a (11-20)-oriented YScCu$_2$O$_4$ surface (P-3m1) (film 8.4 angstroms in thickness) was studied in PBEsol, where its ionization potential equals 3.91 eV.

Within HSE06, a (100)-oriented Sc$_6$AlN$_7$ surface (C2/m) (film 9.8 angstroms in thickness) is found to have an ionization potential of 4.06 eV.

a (001)-oriented TeSe surface (P2$_1$2$_1$2$_1$) (film 16.8 angstroms in thickness) was studied in HSE06 (remark: doubtful: this k-mesh is coarse for a metal), where its ionization potential equals 4.96 eV.

The (100) surface of RaI4 (P-1) (5.8 Å film) was studied in PBEsol, where its ionization potential equals 6.24 eV.

a (100)-oriented CdZnS$_2$ surface (Pna2$_1$) (film 10.2 angstroms in thickness) was studied in vdW-DF2, where its ionization potential equals 6.27 eV.

a (100)-oriented Cd$_2$OSe surface (Pnma) (film 6.0 angstroms in thickness) was studied in HSE03, where its ionization potential equals 5.30 eV.

Within TASK, a (110)-oriented alpha-lithium magnesium nitride surface (F-43m) (film 5.3 angstroms in thickness) is found to have an ionization potential of 3.75 eV.

Within LDA, a sheet of AsNbO$_4$ (P-1) (2 layers thick) is found to have an ionization potential of 6.50 eV.

Within HSE06, a (100)-oriented K$_2$CaSn$_2$S$_4$ surface (C2/m) (film 19.5 angstroms in thickness) is found to have an ionization potential of 4.38 eV.

a (100)-oriented aluminium niobate surface (I4$_1$md) (film 9.7 angstroms in thickness) was studied in r2SCAN+D3(BJ), where its ionization potential equals 7.61 eV.

Within HSE06, a (11-20)-oriented BaSrCl$_4$ surface (R-3m) (film 10.0 angstroms in thickness) is found to have an ionization potential of 7.14 eV.

Within LDA, a sheet of GaAlSeS (P3m1) (4 layers thick) (remark: doubtful) is found to have an ionization potential of 4.42 eV.

A substitutional tin impurity at the aluminum site in a sheet of aluminum trichloride (1/8 substitution) was studied in r2SCAN, where its ionization potential equals 5.92 eV.

a (11-20)-oriented ScSH surface (P-6m2) (film 3.5 angstroms in thickness) was studied in r2SCAN, where its ionization potential equals 6.36 eV.

Within HSE12, a (010) film of MgSiPAs (thickness ≈ 8 Å, indexed as {110} in the underlying tetragonal cell, Sb substituted for the outermost As) is found to have an ionization potential of 5.64 eV.

A sheet of Hf3Zr2S8Te2 was studied in r2SCAN, where its ionization potential equals 5.35 eV.

Within r2SCAN+rVV10, a (100)-oriented yttrium orthotantalate surface (Pmn2$_1$) (film 8.9 angstroms in thickness) is found to have an ionization potential of 5.33 eV.

A substitutional scandium impurity at the neptunium site in a sheet of NpSeO$_5$ (1/4 substitution) was studied in PBEsol+U+SOC, where its ionization potential equals 7.49 eV.

Within PBEsol, a (001)-oriented Pb$_4$CdS$_5$ surface (I4/m) (film 11.7 angstroms in thickness) is found to have an ionization potential of 4.52 eV.

Within r2SCAN+D3(BJ)-ATM, a sheet of Hf$_2$Zr$_3$Se$_{10}$ (C2/m) (2 layers thick) is found to have an ionization potential of 5.92 eV.

a (110)-oriented Li$_2$BrI surface (I-42d) (film 10.7 angstroms in thickness) was studied in LDA, where its ionization potential equals 6.82 eV.

Within r2SCAN+D4, a (010)-oriented Na$_2$TlAs surface (P2$_1$/m) (film 6.8 angstroms in thickness) is found to have an ionization potential of 3.64 eV.

Within PBEsol, Br substituting for Cl in a sheet of SbSeCl (1 in 12) (remark: doubtful) is found to have an ionization potential of 5.80 eV.

Within HSE06, tetragonal Ag₂BeSe₄Sn (100) (I-4, tetragonal) (8.8 Å film) is found to have an ionization potential of 5.43 eV.